Computed values

Crystal	Space group	Case	Theory	Remark	Result
SbAlO<sub>3</sub>	No. 160	-	Hartree-Fock	-	calculated E<sub>g</sub> 11.59 eV
La<sub>4</sub>Zn<sub>2</sub>O	No. 139	(001) facet, 21.8 Å thick film	LDA	doubtful: it includes the strain energy of another functional's geometry	surface energy σ 0.80 J/m²
LaIr<sub>2</sub>SnGe	No. 129	Al-on-Ge substitution, substitution level 1/8	r²SCAN	-	density of electronic states g(E) within roughly 0.4 eV on either side of the Fermi level 0.553 states/eV per atom
BaHBr<sub>2</sub>	No. 10	neutral Br vacancy (14-fold site), 32-atom simulation cell	PBEsol	-	average outward displacement of the defect's nearest neighbors -0.260 angstrom; max. displacement of host atoms 1.172 angstrom
CaIn<sub>2</sub>Ga<sub>2</sub>	No. 139	neutral In vacancy, 25-atom simulation cell	HSE12	-	density of electronic states g(E) within roughly 0.4 eV on either side of the Fermi level 0.253 states/eV per atom
Mg<sub>2</sub>Pb<sub>4</sub>S<sub>5</sub>Se	No. 25	neutral Pb-on-Mg antisite defect (next to 4 S and 2 Se), 24 atoms per supercell, pure elements as reference	PET-OMAD-S (machine-learned potential)	-	defect formation energy 1.78 eV
FrNa<sub>2</sub>SbS<sub>4</sub>	No. 121	Si-on-Sb substitution, substitution level 1/4	r2SCAN+rVV10	-	substitution energy -0.61 eV
AgGaSTe	No. 24	-	PET-OMAD-S (machine-learned potential)	-	ΔE<sub>f</sub> -0.34 eV atom⁻¹
CuAg<sub>3</sub>Zn<sub>2</sub>Sn<sub>2</sub>S<sub>8</sub>	No. 1	-	r²SCAN	-	volumetric mass density 4.718 g cm⁻³; average distance from each atom to its closest neighbor 2.362 angstrom; a-axis length 6.570 angstrom; b-axis lattice constant 6.983 angstrom; lattice constant c 7.763 angstrom; average distance from Cu to its 4 nearest neighbors 2.319 angstrom
CoAl<sub>6</sub>Si<sub>2</sub>	No. 157	Ni-on-Si substitution, substitution level 1/12	BLYP	-	density of electronic states g(E) within roughly 0.4 eV on either side of the Fermi level 0.271 states/eV per atom
KInTe2	I4/mcm	(100) surface, 17.1 Å film	HSE06	-	calculated lowest direct bandgap 2.052 eV
CrRu<sub>2</sub>	No. 62	(100) facet, 10.3 Å thick film	TM	doubtful: it includes the strain energy of another functional's geometry	surface energy σ 3.60 J/m²
PtPdAuBi	No. 216	neutral Bi vacancy, 32-atom simulation cell	PBEsol	-	average outward displacement of the defect's nearest neighbors -0.390 angstrom; max. displacement of host atoms 2.715 angstrom
LaNiBi	No. 216	-	r2SCAN+rVV10	-	ΔE<sub>f</sub> -0.76 eV atom⁻¹
TaCr<sub>2</sub>S<sub>6</sub>	No. 162	-	r²SCAN	-	density of electronic states g(E) within roughly 0.4 eV on either side of the Fermi level 0.378 states/eV per atom; spin polarization near E<sub>F</sub> 75.60 %; largest local spin magnetic moment μ<sub>spin</sub> 2.824 Bohr magnetons
Sn<sub>2</sub>HfF<sub>8</sub>	No. 12	atomically thin sheet, 1-layer-thick film	rVV10	-	VBM depth below vacuum 6.72 eV
Fe<sub>2</sub>Pd<sub>3</sub>Ni	No. 12	(100) facet, 11.8 Å thick film	PBEsol	-	average distance from each atom to its closest neighbor 2.530 angstrom; slab thickness d between the centres of the outermost atoms 10.43 angstrom; separation of the closest pair of atoms 2.458 angstrom
Sr<sub>4</sub>Ca<sub>3</sub>	-	(110)-oriented slab, slab thickness ca. 10 Å, Miller indices {110} in the underlying cubic lattice, Ba substitution at the outermost Ca positions	BEEF-vdW	-	density of electronic states g(E) within roughly 0.2 eV on either side of the Fermi level 1.427 states/eV per atom
TiW2NbO8	Imm2	-	HSE06	-	calculated E<sub>g</sub> 0.00 eV
La<sub>2</sub>Y<sub>3</sub>LuO<sub>9</sub>	No. 156	neutral Y vacancy (site 2 of 3), 45-atom simulation cell	PBE0	-	calculated widest DOS gap near the Fermi level E<sub>F</sub> 5.127 eV; calculated E<sub>LUMO</sub> − E<sub>HOMO</sub> 0.319 eV; net magnetic moment of the simulation cell (spin only) 3 Bohr magnetons; largest local spin magnetic moment μ<sub>spin</sub> 0.437 Bohr magnetons
Sr4SbTe2Cl	I4/mmm	-	PBEsol	-	lowest zone-centre optic mode frequency (negative when imaginary) 39.67 cm⁻¹
Ag<sub>2</sub>CuIn<sub>4</sub>	No. 12	(100) facet, 11.9 Å thick film	r²SCAN	-	surface energy σ 0.79 J/m²
CaY<sub>2</sub>ZrAs<sub>4</sub>	No. 10	-	PBEsol	-	density of electronic states g(E) within roughly 0.4 eV on either side of the Fermi level 0.182 states/eV per atom
In<sub>5</sub>AsSb<sub>4</sub>	No. 166	-	PET-OMAD-S (machine-learned potential)	-	ΔE<sub>f</sub> 0.00 eV atom⁻¹
FeAs2O	Pmc21	neutral As vacancy (4-fold site), 32-atom cell	r2SCAN+rVV10	-	average outward displacement of the defect's nearest neighbors 0.344 angstrom; max. displacement of host atoms 0.858 angstrom
Pt<sub>2</sub>Cu<sub>3</sub>	No. 84	-	HISS	-	calculated E<sub>g</sub> 0.00 eV
Cs2PbSbH	P21/m	(010) surface, 11.6 Å film	rMS-RPBEl	doubtful: the gap is so narrow that the bands may be crossed or inverted	calculated E<sub>g</sub> 0.03 eV
HfZr<sub>4</sub>Al	No. 38	-	r²SCAN	-	average distance from Zr to its 12 nearest neighbors 3.150 angstrom
Y2CoAg	P4/mmm	Al substituting for Co, 1 in 8	HSE06	doubtful	net magnetic moment of the simulation cell (spin only) 8.424 Bohr magnetons
Sc<sub>3</sub>Ga	No. 194	(0001) facet, 9.8 Å thick film	r2SCAN+SOC	-	surface energy σ 1.30 J/m²
TiVN	No. 129	(100) facet, 4.5 Å thick film	BEEF-vdW	-	surface energy σ 2.67 J/m²
Nb<sub>2</sub>WMo<sub>3</sub>	No. 65	-	PBEsol	-	calculated E<sub>g</sub> 0.00 eV